Computed values

formula; symmetry; system; lab value; functional; remark; workfunction [eV]
CdI2-type PtSe2; -; nanosheet, thickness of 4 layers; -; DFT (PBEsol); -; 4.8
AgLi2Ge; Fm-3m, no. 225; (110) facet, 8.7 Å slab; -; DFT (PBEsol); -; 3.4
HfSi2; -; (110) thin film, ~11 Å thick, outermost Hf replaced by Nb; -; DFT (PBEsol); -; 3.8
L10 NiCo; -; (110) facet, 6.9 Å slab; -; DFT (PBEsol); -; 4.8
Pt2Al3; P-3m1; (0001) surface, 15.7 Å film; -; DFT (PBEsol); -; 4.3
layered LiMoO2; R-3m; (11-20) surface, 4.1 Å film; -; DFT (PBEsol); -; 3.0
RhIr3; I4/mmm, no. 139; (100) facet, 7.6 Å slab; -; DFT (PBEsol); -; 5.6
Fe2BaPAs; I4mm, no. 107; (100) facet, 5.7 Å slab; -; revPBE; doubtful; 3.5
Pd2Rh; P-3m1, no. 164; (0001) facet, 20.2 Å slab; -; DFT (PBEsol); -; 5.2
ZrTiSiGe; P21/m; (010) surface, 5.6 Å film; -; DFT (PBEsol); -; 3.9
AlCu3; Pmmn, no. 59; (100) facet, 4.2 Å slab; -; r2SCAN meta-GGA; -; 4.7
Sb2SeTe2; -; point defect As_Te (6-fold site) in a sheet, 25% As substitution; -; r2SCAN meta-GGA; doubtful; 5.5
ZrCo2Si2; I4/mmm, no. 139; (100) facet, 5.6 Å slab; -; vdW-DF2; -; 4.3
WHfN2; P-6m2, no. 187; (11-20) facet, 8.8 Å slab; -; DFT (PBEsol); -; 4.3
ZrSiS; P4/nmm, no. 129; (100) facet, 16.0 Å slab; -; HSE06 hybrid DFT; -; 4.5
alpha-Zr; -; (10-11) facet, 19.7 Å slab; Zr (P63/mmc): work function = 4.21 eV (polycrystal, thermionic); r2SCAN meta-GGA; -; 3.8
Al2Ru; I4/mmm, no. 139; (100) facet, 9.4 Å slab; -; RPBE; -; 3.9
Ga3In2NaO6; -; nanosheet; -; DFT (PBE); doubtful; 4.1
ThCr2Si2-type BaPd2As2; I4/mmm; (100) surface, 4.5 Å film; -; DFT (PBE); -; 3.1
Ga2Cu; -; (110) film, about 10 Å thick, with Co for the outermost Ga; -; DFT-LDA; -; 4.7
Ir; -; (110) facet, 4.1 Å slab; work function = 5.42 eV (fcc, single crystal, (110) face, field emission retarding potential); DFT (PBEsol); -; 4.9
HfTiSi2; Pmc21; (010) surface, 5.1 Å film; -; DFT (PBEsol); -; 4.2
Al3Ga; -; (100) thin film, ~13 Å thick ({211} of the parent cubic lattice); -; vdW-DF-cx; -; 4.3
rocksalt MnO; -; (001) facet, 17.4 Å slab; -; DFT (PBEsol); not the ground state; 3.0
Sn2CuPt; P-3m1, no. 164; (10-10) facet, 7.0 Å slab; -; DFT-LDA; -; 4.5
TiZrN2; R-3m, no. 166; (10-10) facet, 4.5 Å slab; -; DFT (PBE); -; 3.9
FeB; Pnma; (001) surface, 5.9 Å film; FeB (Pnma): work function = 3.6 eV; DFT (PBEsol); -; 4.8
CuAg; P4/nmm, no. 129; (110) facet, 7.9 Å slab; -; rev-vdW-DF2; doubtful: the k-mesh, or the interpolation on it, may be too coarse; 4.7
Al2PtTa; Pmc21, no. 26; (010) facet, 11.3 Å slab; -; r2SCAN meta-GGA; -; 4.1
NbTaN2; Imm2, no. 44; (100) facet, 5.9 Å slab; -; DFT (PBEsol); -; 4.3
SnZrSe2Te2; Pm, no. 6; nanosheet, thickness of 2 layers; -; DFT (PBE); doubtful; 5.4
H-phase AlTi2C; -; (10-10) facet, 8.0 Å slab; -; DFT (PBEsol); -; 3.4